Simulation summary

formula & symmetry & case & method & remark & volume [Å³ per atom] \\
\hline
In4SbN3 & Pm-3m & - & LAK & - & 18.1 \\
trigonal CaScCu2Pb2 & P-3m1 & biaxial ε∥ = +0.5%, (0001) plane & vdW-DF3-opt2 & - & 21.9 \\
triclinic Hg2PI2 & P-1 & - & rVV10 & - & 33.2 \\
trigonal YPO2S & P3m1 & - & MACE-MPA-0+D3(BJ) (machine-learned potential) & doubtful: it relaxed to a cell whose proportions differ from the given one's by over 8% & 14.8 \\
tetragonal MoFe3Si2 & P4/mmm & -0.8% uniaxial deformation along [001] & HISS & - & 10.6 \\
CdZnSe2 & I-42d & - & r2SCAN+SOC & - & 25.6 \\
orthorhombic Ru2ZrN & Cmmm & - & rMS-RPBEl & - & 14.0 \\
monoclinic BrCl & Cm & - & r2SCAN+D3(BJ) & - & 31.7 \\